Relaxed structures from a DFT study of pyridine adsorbed on TiN(111), with a full layer of F in the places of the next N

They can include metastable forms and reference structures, such as a clean host or a free molecule. Learned potentials proposed many of the starting structures, and made any amorphous part.

A slab (C5F12H5N37O12Ti48), relaxed in r2SCAN+rVV10 with the first 48 atoms held:
119
Lattice="10.3475 0 0 -5.1737 8.9612 0 0 0 30" pbc="T T F"
O 1.725 0 5
O 6.898 0 5
O -0.862 1.494 5
O 4.311 1.494 5
O 1.725 2.987 5
O 6.898 2.987 5
O -0.862 4.481 5
O 4.311 4.481 5
O -3.449 5.974 5
O 1.725 5.974 5
O -0.862 7.468 5
O 4.311 7.468 5
Ti 3.449 0 5.95
Ti 8.623 0 5.95
Ti 0.862 1.494 5.95
Ti 6.036 1.494 5.95
Ti -1.725 2.987 5.95
Ti 3.449 2.987 5.95
Ti 0.862 4.481 5.95
Ti 6.036 4.481 5.95
Ti -1.725 5.974 5.95
Ti 3.449 5.974 5.95
Ti -4.311 7.468 5.95
Ti 0.862 7.468 5.95
N 0 0 7.17
N 5.174 0 7.17
N 2.587 1.494 7.17
N 7.761 1.494 7.17
N 0 2.987 7.17
N 5.174 2.987 7.17
N -2.587 4.481 7.17
N 2.587 4.481 7.17
N 0 5.974 7.17
N 5.174 5.974 7.17
N -2.587 7.468 7.17
N 2.587 7.468 7.17
Ti 1.725 0 8.389
Ti 6.898 0 8.389
Ti -0.862 1.494 8.389
Ti 4.311 1.494 8.389
Ti 1.725 2.987 8.389
Ti 6.898 2.987 8.389
Ti -0.862 4.481 8.389
Ti 4.311 4.481 8.389
Ti -3.449 5.974 8.389
Ti 1.725 5.974 8.389
Ti -0.862 7.468 8.389
Ti 4.311 7.468 8.389
N 3.455 0.001 9.625
N 8.626 0.005 9.636
N 0.861 1.499 9.625
N 6.036 1.494 9.617
N -1.718 2.988 9.625
N 3.452 2.992 9.636
N 0.863 4.481 9.617
N 6.034 4.487 9.625
N -1.722 5.979 9.636
N 3.456 5.976 9.625
N -4.311 7.468 9.618
N 0.86 7.474 9.625
Ti 5.183 0.015 10.872
Ti 2.579 1.48 10.868
Ti 7.746 1.508 10.871
Ti 0.01 3.002 10.872
Ti 5.193 2.982 10.871
Ti 2.573 4.495 10.871
Ti 7.754 4.467 10.867
Ti 0.02 5.969 10.871
Ti 5.183 5.989 10.875
Ti -2.6 7.482 10.873
Ti 2.579 7.455 10.866
Ti -5.154 8.956 10.873
N 6.898 2.985 12.028
N 1.723 5.972 12.028
N -3.45 8.959 12.029
N 6.886 0.006 12.094
N -0.855 1.503 12.114
N 4.323 1.488 12.096
N 1.714 2.994 12.096
N -0.85 4.473 12.094
N 4.318 4.492 12.115
N 6.888 5.982 12.097
N -0.857 7.479 12.114
N 4.324 7.462 12.098
Ti 3.383 0.027 13.183
Ti 0.919 1.449 13.184
Ti 6.067 1.545 13.177
Ti 3.438 2.968 13.171
Ti 8.56 3.01 13.178
Ti 6.093 4.436 13.181
Ti 0.893 4.532 13.177
Ti -1.735 5.953 13.169
Ti 3.382 6.001 13.182
Ti 0.916 7.424 13.179
Ti -4.278 7.525 13.187
Ti 3.435 8.941 13.17
F 5.176 5.975 14.324
F 5.179 0.006 14.354
F 10.315 0.024 14.428
F 7.779 1.484 14.441
F 0.003 2.995 14.353
F 5.156 2.994 14.439
F 2.604 4.469 14.44
F -0.017 5.985 14.44
F -2.548 7.453 14.428
F 2.604 1.523 14.483
F -2.563 4.498 14.483
F 2.593 7.494 14.486
H -2.654 6.226 17.008
N 5.925 7.279 17.015
H 4.054 8.134 17.034
C 6.612 6.136 17.072
C 4.595 7.193 17.087
H 6.631 3.991 17.223
C 6.019 4.885 17.192
C 3.905 5.992 17.208
H 4.133 3.854 17.342
C 4.634 4.812 17.259
H 2.823 5.987 17.251

A slab (C5F12H5N37O12Ti48), relaxed in r2SCAN+rVV10 with the first 48 atoms held:
119
Lattice="10.3475 0 0 -5.1737 8.9612 0 0 0 30" pbc="T T F"
O 1.725 0 5
O 6.898 0 5
O -0.862 1.494 5
O 4.311 1.494 5
O 1.725 2.987 5
O 6.898 2.987 5
O -0.862 4.481 5
O 4.311 4.481 5
O -3.449 5.974 5
O 1.725 5.974 5
O -0.862 7.468 5
O 4.311 7.468 5
Ti 3.449 0 5.95
Ti 8.623 0 5.95
Ti 0.862 1.494 5.95
Ti 6.036 1.494 5.95
Ti -1.725 2.987 5.95
Ti 3.449 2.987 5.95
Ti 0.862 4.481 5.95
Ti 6.036 4.481 5.95
Ti -1.725 5.974 5.95
Ti 3.449 5.974 5.95
Ti -4.311 7.468 5.95
Ti 0.862 7.468 5.95
N 0 0 7.17
N 5.174 0 7.17
N 2.587 1.494 7.17
N 7.761 1.494 7.17
N 0 2.987 7.17
N 5.174 2.987 7.17
N -2.587 4.481 7.17
N 2.587 4.481 7.17
N 0 5.974 7.17
N 5.174 5.974 7.17
N -2.587 7.468 7.17
N 2.587 7.468 7.17
Ti 1.725 0 8.389
Ti 6.898 0 8.389
Ti -0.862 1.494 8.389
Ti 4.311 1.494 8.389
Ti 1.725 2.987 8.389
Ti 6.898 2.987 8.389
Ti -0.862 4.481 8.389
Ti 4.311 4.481 8.389
Ti -3.449 5.974 8.389
Ti 1.725 5.974 8.389
Ti -0.862 7.468 8.389
Ti 4.311 7.468 8.389
N 3.452 0.004 9.636
N 8.63 0.001 9.625
N 0.863 1.494 9.618
N 6.034 1.5 9.624
N -1.722 2.992 9.636
N 3.456 2.989 9.625
N 0.86 4.486 9.624
N 6.037 4.481 9.618
N -1.719 5.975 9.625
N 3.452 5.979 9.636
N -4.313 7.474 9.625
N 0.863 7.468 9.617
Ti 0.01 0.014 10.874
Ti 2.573 1.508 10.871
Ti 7.753 1.48 10.867
Ti 0.019 2.982 10.872
Ti 5.183 3.002 10.872
Ti 2.578 4.468 10.866
Ti 7.747 4.495 10.873
Ti 0.009 5.989 10.872
Ti 5.193 5.97 10.873
Ti -2.595 7.454 10.868
Ti 2.572 7.482 10.871
Ti 0.02 8.957 10.871
N 1.724 2.986 12.028
N 6.897 5.972 12.029
N 1.723 8.959 12.028
N 1.713 0.005 12.097
N -0.851 1.487 12.096
N 4.318 1.506 12.113
N 6.887 2.993 12.095
N -0.855 4.49 12.115
N 4.324 4.475 12.096
N 1.712 5.981 12.094
N -0.852 7.46 12.096
N 4.318 7.478 12.117
Ti 8.556 0.025 13.181
Ti 0.895 1.546 13.179
Ti 6.09 1.45 13.179
Ti 3.385 3.014 13.179
Ti 8.61 2.966 13.171
Ti 0.918 4.438 13.179
Ti 6.069 4.533 13.181
Ti -1.791 5.997 13.182
Ti 3.435 5.954 13.171
Ti -4.254 7.419 13.189
Ti 0.892 7.519 13.177
Ti -1.735 8.943 13.169
F 0.001 0.007 14.323
F 5.157 0.013 14.439
F 2.616 1.488 14.438
F -0.019 3.006 14.437
F 5.176 2.991 14.353
F -2.563 4.465 14.438
F 0.006 5.979 14.354
F 5.144 5.976 14.429
F 2.601 7.455 14.44
F 7.768 1.52 14.485
F 2.599 4.503 14.487
F -2.555 7.494 14.475
H -2.702 8.851 17.028
H 4.023 6.913 17.078
N -4.461 7.784 17.051
C 4.556 7.86 17.109
C -3.785 8.934 17.081
H 7.945 0.093 17.225
C 9.028 0.095 17.191
C 0.784 1.221 17.161
C -0.602 1.283 17.215
H 1.388 2.12 17.171
H -1.112 2.238 17.267

A slab (C5F12H5N37O12Ti48), relaxed in r2SCAN+rVV10 with the first 48 atoms held:
119
Lattice="10.3475 0 0 -5.1737 8.9612 0 0 0 30" pbc="T T F"
O 1.725 0 5
O 6.898 0 5
O -0.862 1.494 5
O 4.311 1.494 5
O 1.725 2.987 5
O 6.898 2.987 5
O -0.862 4.481 5
O 4.311 4.481 5
O -3.449 5.974 5
O 1.725 5.974 5
O -0.862 7.468 5
O 4.311 7.468 5
Ti 3.449 0 5.95
Ti 8.623 0 5.95
Ti 0.862 1.494 5.95
Ti 6.036 1.494 5.95
Ti -1.725 2.987 5.95
Ti 3.449 2.987 5.95
Ti 0.862 4.481 5.95
Ti 6.036 4.481 5.95
Ti -1.725 5.974 5.95
Ti 3.449 5.974 5.95
Ti -4.311 7.468 5.95
Ti 0.862 7.468 5.95
N 0 0 7.17
N 5.174 0 7.17
N 2.587 1.494 7.17
N 7.761 1.494 7.17
N 0 2.987 7.17
N 5.174 2.987 7.17
N -2.587 4.481 7.17
N 2.587 4.481 7.17
N 0 5.974 7.17
N 5.174 5.974 7.17
N -2.587 7.468 7.17
N 2.587 7.468 7.17
Ti 1.725 0 8.389
Ti 6.898 0 8.389
Ti -0.862 1.494 8.389
Ti 4.311 1.494 8.389
Ti 1.725 2.987 8.389
Ti 6.898 2.987 8.389
Ti -0.862 4.481 8.389
Ti 4.311 4.481 8.389
Ti -3.449 5.974 8.389
Ti 1.725 5.974 8.389
Ti -0.862 7.468 8.389
Ti 4.311 7.468 8.389
N 3.455 0.002 9.625
N 8.626 0.004 9.635
N 0.861 1.5 9.625
N 6.036 1.494 9.617
N -1.719 2.988 9.625
N 3.452 2.992 9.636
N 0.863 4.481 9.617
N 6.034 4.487 9.625
N -1.722 5.979 9.635
N 3.455 5.975 9.625
N -4.311 7.468 9.617
N 0.86 7.474 9.625
Ti 5.183 0.015 10.872
Ti 2.58 1.482 10.868
Ti 7.747 1.507 10.872
Ti 0.009 3.002 10.872
Ti 5.192 2.982 10.872
Ti 2.573 4.494 10.873
Ti 7.753 4.468 10.867
Ti 0.019 5.969 10.872
Ti 5.183 5.99 10.875
Ti -2.601 7.482 10.872
Ti 2.579 7.455 10.867
Ti -5.155 8.957 10.872
N 6.897 2.985 12.03
N 1.723 5.972 12.03
N -3.45 8.96 12.031
N 6.888 0.005 12.094
N -0.856 1.504 12.114
N 4.323 1.489 12.097
N 1.715 2.995 12.096
N -0.853 4.474 12.094
N 4.317 4.491 12.116
N 6.887 5.981 12.095
N -0.857 7.478 12.114
N 4.323 7.462 12.095
Ti 3.387 0.027 13.18
Ti 0.917 1.453 13.18
Ti 6.067 1.542 13.177
Ti 3.437 2.967 13.179
Ti 8.56 3.012 13.18
Ti 6.091 4.437 13.182
Ti 0.889 4.532 13.177
Ti -1.738 5.953 13.171
Ti 3.383 6 13.182
Ti 0.915 7.425 13.18
Ti -4.281 7.52 13.179
Ti 3.437 8.94 13.171
F 5.176 5.979 14.326
F 5.177 0.004 14.356
F 10.328 0.019 14.438
F 7.782 1.483 14.44
F 0.001 2.992 14.356
F 5.164 2.991 14.429
F 2.596 4.474 14.43
F -0.019 5.987 14.44
F -2.561 7.461 14.439
F 2.596 1.51 14.484
F -2.566 4.499 14.485
F 2.591 7.495 14.485
H 6.32 3.859 17.106
N 4.486 4.792 17.106
C 5.82 4.823 17.132
H 2.765 5.919 17.105
C 3.85 5.964 17.132
H -2.702 5.956 17.19
C 6.563 5.997 17.181
C 4.499 7.193 17.181
C 5.887 7.208 17.205
H -3.917 8.146 17.234
H 3.926 8.112 17.189

A slab (C5F12H5N37O12Ti48), relaxed in r2SCAN+rVV10 with the first 48 atoms held:
119
Lattice="10.3475 0 0 -5.1737 8.9612 0 0 0 30" pbc="T T F"
O 1.725 0 5
O 6.898 0 5
O -0.862 1.494 5
O 4.311 1.494 5
O 1.725 2.987 5
O 6.898 2.987 5
O -0.862 4.481 5
O 4.311 4.481 5
O -3.449 5.974 5
O 1.725 5.974 5
O -0.862 7.468 5
O 4.311 7.468 5
Ti 3.449 0 5.95
Ti 8.623 0 5.95
Ti 0.862 1.494 5.95
Ti 6.036 1.494 5.95
Ti -1.725 2.987 5.95
Ti 3.449 2.987 5.95
Ti 0.862 4.481 5.95
Ti 6.036 4.481 5.95
Ti -1.725 5.974 5.95
Ti 3.449 5.974 5.95
Ti -4.311 7.468 5.95
Ti 0.862 7.468 5.95
N 0 0 7.17
N 5.174 0 7.17
N 2.587 1.494 7.17
N 7.761 1.494 7.17
N 0 2.987 7.17
N 5.174 2.987 7.17
N -2.587 4.481 7.17
N 2.587 4.481 7.17
N 0 5.974 7.17
N 5.174 5.974 7.17
N -2.587 7.468 7.17
N 2.587 7.468 7.17
Ti 1.725 0 8.389
Ti 6.898 0 8.389
Ti -0.862 1.494 8.389
Ti 4.311 1.494 8.389
Ti 1.725 2.987 8.389
Ti 6.898 2.987 8.389
Ti -0.862 4.481 8.389
Ti 4.311 4.481 8.389
Ti -3.449 5.974 8.389
Ti 1.725 5.974 8.389
Ti -0.862 7.468 8.389
Ti 4.311 7.468 8.389
N 3.455 0.001 9.625
N 8.625 0.005 9.636
N 0.86 1.5 9.625
N 6.036 1.494 9.617
N -1.719 2.988 9.625
N 3.451 2.992 9.635
N 0.862 4.481 9.617
N 6.034 4.487 9.625
N -1.722 5.979 9.635
N 3.455 5.976 9.625
N -4.311 7.468 9.617
N 0.861 7.474 9.625
Ti 5.182 0.015 10.872
Ti 2.579 1.48 10.867
Ti 7.747 1.507 10.872
Ti 0.008 3.002 10.874
Ti 5.192 2.982 10.872
Ti 2.573 4.495 10.872
Ti 7.753 4.468 10.867
Ti 0.019 5.969 10.872
Ti 5.182 5.989 10.872
Ti -2.601 7.481 10.872
Ti 2.579 7.455 10.868
Ti -5.156 8.956 10.873
N 6.896 2.984 12.03
N 1.724 5.973 12.03
N -3.451 8.958 12.03
N 6.888 0.007 12.097
N -0.857 1.503 12.116
N 4.32 1.486 12.094
N 1.713 2.994 12.095
N -0.851 4.474 12.095
N 4.316 4.491 12.114
N 6.888 5.979 12.094
N -0.856 7.477 12.114
N 4.322 7.462 12.096
Ti 3.385 0.024 13.179
Ti 0.917 1.449 13.181
Ti 6.062 1.545 13.177
Ti 3.437 2.966 13.171
Ti 8.557 3.013 13.181
Ti 6.088 4.437 13.179
Ti 0.891 4.533 13.179
Ti -1.736 5.953 13.171
Ti 3.386 6.001 13.18
Ti 0.917 7.426 13.18
Ti -4.281 7.516 13.177
Ti 3.437 8.94 13.178
F 0.002 2.992 14.325
F 5.175 0.005 14.355
F 10.337 0.003 14.429
F 7.767 1.487 14.428
F 5.154 3 14.44
F 2.611 4.473 14.437
F -0.019 5.992 14.438
F 5.177 5.978 14.355
F -2.567 7.457 14.439
F 2.607 1.511 14.484
F -2.583 4.508 14.484
F 2.596 7.484 14.484
H 1.111 0.851 17.098
N -0.716 1.796 17.092
C 0.617 1.818 17.125
H 7.918 2.934 17.085
C -1.344 2.972 17.118
H 2.45 2.94 17.196
C 1.368 2.986 17.181
C -0.688 4.196 17.174
C 0.7 4.202 17.206
H -1.255 5.119 17.183
H 1.247 5.137 17.242

A slab (C5F12H5N37O12Ti48), relaxed in rev-vdW-DF2 with the first 48 atoms held:
119
Lattice="10.362 0 0 -5.181 8.9737 0 0 0 30.042" pbc="T T F"
O 1.727 0 5.007
O 6.908 0 5.007
O -0.863 1.496 5.007
O 4.317 1.496 5.007
O 1.727 2.991 5.007
O 6.908 2.991 5.007
O -0.863 4.487 5.007
O 4.317 4.487 5.007
O -3.454 5.982 5.007
O 1.727 5.982 5.007
O -0.863 7.479 5.007
O 4.317 7.479 5.007
Ti 3.454 0 5.958
Ti 8.635 0 5.958
Ti 0.863 1.496 5.958
Ti 6.045 1.496 5.958
Ti -1.727 2.991 5.958
Ti 3.454 2.991 5.958
Ti 0.863 4.487 5.958
Ti 6.045 4.487 5.958
Ti -1.727 5.982 5.958
Ti 3.454 5.982 5.958
Ti -4.317 7.479 5.958
Ti 0.863 7.479 5.958
N 0 0 7.18
N 5.181 0 7.18
N 2.591 1.496 7.18
N 7.772 1.496 7.18
N 0 2.991 7.18
N 5.181 2.991 7.18
N -2.591 4.487 7.18
N 2.591 4.487 7.18
N 0 5.982 7.18
N 5.181 5.982 7.18
N -2.591 7.479 7.18
N 2.591 7.479 7.18
Ti 1.727 0 8.401
Ti 6.908 0 8.401
Ti -0.863 1.496 8.401
Ti 4.317 1.496 8.401
Ti 1.727 2.991 8.401
Ti 6.908 2.991 8.401
Ti -0.863 4.487 8.401
Ti 4.317 4.487 8.401
Ti -3.454 5.982 8.401
Ti 1.727 5.982 8.401
Ti -0.863 7.479 8.401
Ti 4.317 7.479 8.401
N 3.456 0.004 9.648
N 8.641 0.001 9.639
N 0.864 1.496 9.633
N 6.043 1.501 9.639
N -1.725 2.995 9.648
N 3.459 2.993 9.639
N 0.862 4.492 9.639
N 6.045 4.488 9.633
N -1.722 5.984 9.639
N 3.457 5.987 9.648
N -4.319 7.483 9.639
N 0.864 7.479 9.633
Ti 0.007 0.011 10.888
Ti 2.579 1.507 10.884
Ti 7.765 1.485 10.88
Ti 0.016 2.987 10.885
Ti 5.188 3.003 10.886
Ti 2.584 4.477 10.88
Ti 7.76 4.498 10.885
Ti 0.007 5.995 10.886
Ti 5.197 5.978 10.885
Ti -2.597 7.467 10.881
Ti 2.578 7.489 10.884
Ti 0.016 8.97 10.884
N 1.718 0.004 12.111
N -0.855 1.49 12.11
N 4.322 1.505 12.126
N 1.727 2.991 12.056
N 6.899 2.996 12.109
N -0.858 4.494 12.127
N 4.327 4.482 12.11
N 1.717 5.988 12.108
N 6.908 5.981 12.057
N -0.856 7.472 12.11
N 4.323 7.486 12.129
N 1.725 8.973 12.056
Ti 8.581 0.02 13.197
Ti 0.889 1.538 13.195
Ti 6.088 1.461 13.196
Ti 3.402 3.013 13.196
Ti 8.624 2.973 13.191
Ti 0.908 4.453 13.196
Ti 6.071 4.529 13.198
Ti -1.78 6.002 13.199
Ti 3.443 5.965 13.191
Ti -4.271 7.44 13.203
Ti 0.887 7.519 13.194
Ti -1.737 8.957 13.19
F 0 0.006 14.376
F 5.183 2.994 14.401
F 0.005 5.987 14.401
F 5.169 0.011 14.471
F 2.611 1.493 14.469
F 7.776 1.513 14.506
F -0.013 3.006 14.468
F -2.573 4.476 14.469
F 2.599 4.502 14.509
F 5.16 5.985 14.462
F -2.568 7.497 14.495
F 2.6 7.469 14.469
C 1.33 0.099 17.248
H 2.422 0.164 17.205
H 4.25 6.718 17.224
N -4.371 7.838 17.213
C 0.559 1.26 17.326
H 1.04 2.24 17.343
C 4.656 7.735 17.259
C 3.797 8.833 17.337
C 9.533 1.137 17.369
H 8.895 2.021 17.42
H 2.716 8.684 17.363

A slab (C5F12H5N37O12Ti48), relaxed in vdW-DF2 with the first 48 atoms held:
119
Lattice="10.6041 0 0 -5.3021 9.1834 0 0 0 30.744" pbc="T T F"
O 1.768 0 5.124
O 7.069 0 5.124
O -0.883 1.531 5.124
O 4.418 1.531 5.124
O 1.768 3.061 5.124
O 7.069 3.061 5.124
O -0.883 4.592 5.124
O 4.418 4.592 5.124
O -3.535 6.122 5.124
O 1.768 6.122 5.124
O -0.883 7.653 5.124
O 4.418 7.653 5.124
Ti 3.534 0 6.098
Ti 8.837 0 6.098
Ti 0.883 1.531 6.098
Ti 6.186 1.531 6.098
Ti -1.768 3.061 6.098
Ti 3.534 3.061 6.098
Ti 0.883 4.592 6.098
Ti 6.186 4.592 6.098
Ti -1.768 6.122 6.098
Ti 3.534 6.122 6.098
Ti -4.418 7.653 6.098
Ti 0.883 7.653 6.098
N 0 0 7.348
N 5.302 0 7.348
N 2.651 1.531 7.348
N 7.953 1.531 7.348
N 0 3.061 7.348
N 5.302 3.061 7.348
N -2.651 4.592 7.348
N 2.651 4.592 7.348
N 0 6.122 7.348
N 5.302 6.122 7.348
N -2.651 7.653 7.348
N 2.651 7.653 7.348
Ti 1.768 0 8.597
Ti 7.069 0 8.597
Ti -0.883 1.531 8.597
Ti 4.418 1.531 8.597
Ti 1.768 3.061 8.597
Ti 7.069 3.061 8.597
Ti -0.883 4.592 8.597
Ti 4.418 4.592 8.597
Ti -3.535 6.122 8.597
Ti 1.768 6.122 8.597
Ti -0.883 7.653 8.597
Ti 4.418 7.653 8.597
N 3.536 0.003 9.869
N 8.841 0.001 9.861
N 0.884 1.531 9.856
N 6.184 1.535 9.861
N -1.765 3.065 9.869
N 3.539 3.063 9.861
N 0.882 4.596 9.861
N 6.186 4.592 9.856
N -1.763 6.123 9.862
N 3.537 6.126 9.869
N -4.42 7.657 9.861
N 0.883 7.654 9.855
Ti 0.007 0.01 11.142
Ti 2.64 1.542 11.135
Ti 7.946 1.52 11.131
Ti 0.016 3.057 11.136
Ti 5.309 3.072 11.139
Ti 2.644 4.582 11.134
Ti 7.942 4.603 11.14
Ti 0.007 6.133 11.138
Ti 5.318 6.118 11.137
Ti -2.658 7.642 11.134
Ti 2.638 7.664 11.136
Ti 0.015 9.18 11.138
N 1.76 0.003 12.392
N -0.876 1.527 12.392
N 4.422 1.538 12.408
N 1.767 3.061 12.35
N 7.062 3.065 12.392
N -0.88 4.597 12.409
N 4.426 4.588 12.394
N 1.759 6.127 12.391
N 7.069 6.12 12.352
N -0.878 7.649 12.394
N 4.422 7.658 12.409
N 1.764 9.182 12.35
Ti 8.79 0.018 13.499
Ti 6.225 1.504 13.5
Ti 0.906 1.565 13.498
Ti 8.826 3.044 13.496
Ti 3.491 3.078 13.501
Ti 0.921 4.564 13.5
Ti 6.207 4.625 13.503
Ti -1.812 6.14 13.504
Ti 3.524 6.107 13.494
Ti -4.377 7.619 13.509
Ti 0.903 7.684 13.498
Ti -1.779 9.169 13.495
F -0.002 0.006 14.688
F 5.303 3.062 14.72
F 0.004 6.125 14.72
F 5.293 0.009 14.775
F 2.667 1.529 14.78
F 7.957 1.545 14.813
F -0.01 3.072 14.776
F -2.636 4.582 14.776
F 2.658 4.604 14.812
F 5.282 6.122 14.768
F 2.658 7.645 14.777
F -2.63 7.67 14.802
H 2.37 0.089 17.534
H 4.269 6.931 17.51
N -4.566 8.003 17.52
C 1.285 0.049 17.575
C 4.694 7.929 17.561
C 9.746 1.133 17.703
C 0.536 1.227 17.666
H 1.034 2.189 17.697
H 2.784 8.926 17.671
C 3.859 9.049 17.651
H 9.133 2.024 17.763
